one-shot HSE06 on r2SCAN+rVV10 orbitals and geometries gives an isolated (11$\bar{2}$0)-oriented La$_{2}$O$_{3}$ film with 8 cation layers, taken from the hexagonal P-3m1 structure (top and bottom surfaces each with 2 HF added per 41 Å², Miller indices of the 3.9 × 3.9 × 6.1 Å cell) (remark: this method missed its lab check; sensitive to the arrangement of H; the k-mesh can miss a band edge) a mean bulk-based ionization potential (IP) of the top and bottom surfaces of 5.89 eV. one-shot HSE06 on r2SCAN+rVV10 orbitals and geometries gives a free-standing (110)-cut membrane of rutile-structured TiO$_{2}$ (P42/mnm) comprising 6 cationic layers (2 In_Ti and 1 V_O in a bare 2×1 cell of 38 Å², dopants in the first subsurface cation layer) (remark: not checked against measurements; the k-mesh can miss a band edge) an ionisation energy at the face closer to the dopants of 7.93 eV and an IE (face away from the dopants) of 8.28 eV.